Calculated properties

Crystal & Space group & Case & Method & Remark & Result \\
\hline
LaCu$_{2}$Ge$_{2}$ & I4/mmm & - & r2SCAN meta-GGA & - & density of states within about 0.4 eV of the Fermi level 0.252 states/eV per atom \\
TiVC$_{2}$ & P4/mmm & neutral titanium vacancy, 32-atom simulation cell & DFT (PBEsol) & - & density of states within about 0.4 eV of the Fermi level 0.384 states/eV per atom \\
VMn$_{2}$Al & Fm$\bar{3}$m & nickel atom occupying an aluminum lattice site, x_Ni = 25% & DFT-LDA & doubtful & density of states within about 0.4 eV of the Fermi level 0.970 states/eV per atom; spin polarisation near the Fermi level -42.97 %; net spin moment of the cell 11.09 μB; largest spin moment on one atom 1.819 μB \\
δ-dinickel silicide & - & - & revPBE & - & density of states within about 0.4 eV of the Fermi level 0.420 states/eV per atom \\
VPtSi & F-43m & neutral V vacancy, 24-atom cell & rev-vdW-DF2 & - & density of states within about 0.4 eV of the Fermi level 0.726 states/eV per atom; spin polarisation near the Fermi level 43.76 %; net spin moment of the cell 2.787 μB; largest spin moment on one atom 0.488 μB \\
Ge$_{4}$Si$_{3}$C & Pm & - & DFT (PBE) & - & density of states within about 0.4 eV of the Fermi level 0.162 states/eV per atom \\
MoCu$_{2}$Rh & P$\bar{6}$m2 & - & r2SCAN meta-GGA & - & density of states within about 0.4 eV of the Fermi level 0.793 states/eV per atom \\
zeta′-Au$_{5}$Sn & - & palladium atom occupying a gold lattice site (next to 10 Au and 2 Sn), x_Pd = 20% & LAK & - & density of states within about 0.4 eV of the Fermi level 0.309 states/eV per atom \\
WMo$_{3}$N$_{4}$ & P$\bar{3}$m1 & oxygen atom occupying a nitrogen lattice site (next to 6 Mo), x_O = 25% & r2SCAN meta-GGA & - & density of states within about 0.4 eV of the Fermi level 0.499 states/eV per atom \\
LaZr$_{3}$Si$_{4}$ & Pm & niobium atom occupying a zirconium lattice site (site 2 of 3), doped with 16.7% niobium, biaxially strained by -0.75% in the ordered crystal's own (001) plane & r2SCAN meta-GGA & - & density of states within about 0.4 eV of the Fermi level 0.396 states/eV per atom \\
Ag3Cu3Sn2 & Pmm2 & under -0.75% of biaxial strain in the (100) plane (on the ordered crystal's own axes) & DFT (PBEsol) & - & density of states within about 0.4 eV of the Fermi level 0.251 states/eV per atom \\
Nb6Fe7 & R-3m & - & DFT (PBEsol) & - & density of states within about 0.4 eV of the Fermi level 1.194 states/eV per atom; spin polarisation near the Fermi level -6.80 %; largest spin moment on one atom 1.239 μB \\
Ta$_{2}$PdS$_{6}$ & C2/m & neutral sulfur vacancy (site 1 of 3), 27-atom simulation cell & rev-vdW-DF2 & - & density of states within about 0.4 eV of the Fermi level 0.245 states/eV per atom \\
Ti$_{2}$TaNbCo$_{12}$ & I4/mmm & - & r2SCAN meta-GGA & - & density of states within about 0.4 eV of the Fermi level 0.938 states/eV per atom \\
FeB-type titanium monoboride & - & carbon atom occupying a boron lattice site, 1/16 substitution & DFT (PBE) & - & density of states within about 0.4 eV of the Fermi level 0.524 states/eV per atom \\
YInAsBr$_{3}$ & Pmmm & - & DFT (PBEsol) & - & density of states within about 0.4 eV of the Fermi level 0.380 states/eV per atom; energy of mixing from Y2AsBr3 and In2AsBr3 in the P4/mmm structure -3.167 meV/atom \\